Calculated properties

| crystal | symmetry | case | theory | remark | result | expt. |
|---|---|---|---|---|---|---|
| (110) NiAu4Cu5 surface | P4/mmm | slab thickness = 7.9 Å | DFT-HSE06 | - | calculated energy band gap 0.0 eV | - |
| Cu2PS4 | I-42m | substitutional arsenic impurity at the phosphorus site (As_P), substitution level 1/8 | SevenNet-l3i5 (machine-learned potential) | - | ΔE_sub 1.0 eV | - |
| YHf4Ru5 | P4/mmm | (110) surface, 6.9 Å film | HSE03 | doubtful: it includes the strain energy of another functional's geometry | surface energy σ 2.5 J m⁻² | - |
| (001) FePd5Cu6 surface | Immm | slab thickness = 5.7 Å | GAM | - | net spin moment 0.3 Bohr magnetons per atom | - |
| Cs2KLi3Se3O12 | Imm2 | - | DFT-PBEsol | - | average volume per atom 19 Å3/atom | - |
| K2IrBr6 | Fm-3m | (111) surface, 11.7 Å film | DFT-PBEsol | - | WF 5.8 eV | - |
| (010) Sc4CN surface | C2/m | slab thickness = 6.5 Å | DFT-PBEsol | - | surface energy σ 1.9 J m⁻² | - |
| Co5CuAl6 | Cmmm | neutral cobalt vacancy defect (Vac_Co) (site 2 of 3), 36-atom simulation cell, with respect to the elemental phases | PET-OMat-S (machine-learned potential) | - | defect formation energy 1.2 eV | - |
| ScZn3InO6 | R3m | neutral zinc vacancy defect (Vac_Zn) (site 3 of 3), 33-atom simulation cell, with respect to the elemental phases | SevenNet-l3i5 (machine-learned potential) | doubtful: the cell, or its vacuum, may be too small for this result | defect formation energy 4.4 eV | - |
| SrZrGeO5 | C2/c | substitutional tantalum impurity at the zirconium site (Ta_Zr), substitution level 1/4 | DFT (LDA) | doubtful: it includes the strain energy of another functional's geometry | ΔE_sub 2.7 eV | - |
| Rb4Al2InGa3 | Cm | - | PET-OMat-S (machine-learned potential) | - | G_VRH 12.28 GPa; VRH-averaged elastic modulus E 29.86 GPa; highest zone-center phonon frequency of the computed cell 342.1 1/cm; enthalpy of mixing ΔH_mix from the Imm2 end members Rb4Al5In and Rb4InGa5 -10.45 meV atom⁻¹; ν (Hill average) 0.215; longitudinal wave velocity of the polycrystalline aggregate 3.048 km/s | - |
| CsCOF3 | P21/c | neutral F vacancy (2-fold site), 24-atom cell | DFT-PBEsol | doubtful | calculated widest gap in the density of states around EF 2.976 eV | - |
| LaNi2Al5 | Immm | - | SG4 | - | calculated energy band gap 0.0 eV | - |
| BaSrCuGe | - | film with its surfaces parallel to the (11-20) planes, approximately 9 Å thick, indexed in the unit cell of the ordered structure | DFT-PBEsol | - | WF 2.7 eV | - |
| V2ZnN | R-3m | (11-20) surface, 5.7 Å film | PET-OMat-S (machine-learned potential) | - | surface energy σ 2.1 J m⁻² | - |
| (110) sodium aluminum tetrafluoride surface | Cmcm | slab thickness = 10.6 Å | DFT-PBEsol | - | surface energy σ 0.6 J m⁻² | - |
| Al3As2Sb | Pm | neutral antimony vacancy defect (Vac_Sb) (site 1 of 2), 48-atom simulation cell | r²SCAN+D4 | - | calculated widest gap in the density of states around EF 0.447 eV; calculated ε(lowest unoccupied) − ε(highest occupied) 0.405 eV | - |
| CrAuF6 | R-3 | neutral Au vacancy, 32-atom cell | DFT-r2SCAN | - | total spin moment ms of the cell 3 μ_B; largest single-site spin moment (m_max) 2.225 μ_B | - |
| YbBi2O4I | P4/mmm | neutral oxygen vacancy defect (Vac_O), 32-atom simulation cell, with respect to the elemental phases | TM | doubtful: it includes the strain energy of another functional's geometry | defect formation energy 0.0 eV | - |
| Sc4ZrAg3 | P4/mmm | - | DFT-HSE06 | - | density of states within about 0.4 eV of the Fermi energy 0.758 states/eV per atom | - |
| SrCaYAgSe4 | P2/m | - | PET-OMAD-S (machine-learned potential) | - | bulk modulus K 54 GPa | - |
| SnSSe | P6_3mc | - | DFT (LDA) | - | average volume per atom 23 Å3/atom | - |
| Hf6GeAs2 | P-62m | - | DFT-PBEsol | - | C33 219.8 GPa; C44 84.96 GPa; ν (Hill average) 0.279; longitudinal wave velocity of the polycrystalline aggregate 4.414 km/s; speed of sound (shear waves, polycrystal) 2.446 km/s; Debye temperature derived from elastic moduli 305.3 K | - |
| (11-20) HfTaVC2 surface | R3m | slab thickness = 6.2 Å | MACE-MPA-0 (machine-learned potential) | - | surface energy σ 2.3 J m⁻² | - |
| EuCoGe3 | I4mm | substitutional antimony impurity at the germanium site (Sb_Ge) (6-fold site), substitution level 1/15 | DFT-r2SCAN | - | ΔE_sub 0.2 eV | - |
| (11-20) lead monosulfide surface | P6_3/mmc | slab thickness = 8.1 Å | DFT (LDA) | - | calculated min. direct gap 0.991 eV | bulk PbS (rocksalt, Fm-3m): smallest direct gap 0.41 eV (300 K, direct) |
| TiGe | - | film with its surfaces parallel to the (001) planes, ca. 9 Å thick | MS1 | - | density of states within about 0.2 eV of the Fermi energy 0.406 states/eV per atom | - |
| Ru2Rh2Co3 | R3m | (11-20) surface, 5.2 Å film | DFT-PBEsol | - | net spin moment 0.9 Bohr magnetons per atom | - |
| LiAlSi2O6 | C222 | substitutional mercury impurity at the aluminum site (Hg_Al), substitution level 1/4 | DFT-HSE06 | - | lattice parameter a 5.273 Å; unit-cell edge length b 9.365 Å; length of lattice vector c 5.368 Å; average of the 4 shortest interatomic distances from the doping site 2.131 Å; relative variation of the volume per atom 1.762 % | - |
| Zr2N2Se | P63/mmc | (10-11) surface, 12.2 Å film | DFT-r2SCAN | - | calculated min. direct gap 1.488 eV | - |
| Hf3Sn2Se5Te5 | P1 | neutral hafnium vacancy defect (Vac_Hf) (site 3 of 3), 30-atom simulation cell, with respect to the elemental phases | vdW-DF3-opt2 | doubtful: it includes the strain energy of another functional's geometry | defect formation energy 4.3 eV | - |
| (110) Mg3La4Y surface | P4/mmm | slab thickness = 13.6 Å | vdW-DF-cx | - | calculated energy band gap 0.0 eV | - |